LDA+SOC run on Al2O7W2 (C2/m), at a pressure of 2.5 GPa finished: density of states N(E) averaged over approximately E_F ± 0.4 eV = 0.253 states/eV per atom
GGA-PBE run on C10Co14Sr5 (Fmmm) finished: calculated k-mesh bandgap (can be wider than the actual bandgap, values under 0.1 eV given as 0) = 0.00 eV
BLYP run on AlMn (P4/mmm), +3% [110] uniaxial strain finished: calculated bandgap = 0.00 eV
r²SCAN run on In9Ir2Sr (P6/mmm), (11-20)-plane biaxial strain: +2.4% finished: density of states N(E) averaged over approximately E_F ± 0.4 eV = 0.264 states/eV per atom, elastic strain energy = 8.484 meV atom⁻¹, mean biaxial stress (tension positive) = 2.197 GPa
GGA-PBEsol run on CdK2SiTe4 (Fmm2) finished: hole conductivity effective mass (directional harmonic mean) = 0.587 m_0, total energy with respect to the I-42m configuration with 100% unlike-atom pairs = 25.29 meV atom⁻¹
r²SCAN run on Ag2CrPt9 (P4/mmm) (remark: doubtful) finished: ΔH_f = -0.11 eV/atom
r²SCAN run on Al2B2Mn3 (Cmmm), (001)-layered antiferromagnetic order finished: density of states N(E) averaged over approximately E_F ± 0.4 eV = 0.373 states/eV per atom, highest spin moment of any atom = 3.044 Bohr magnetons
r²SCAN+D3(BJ) run on ordered SnS1.5Te0.25Se0.25 (Pm) finished: density of states N(E) averaged over approximately E_F ± 0.4 eV = 0.259 states/eV per atom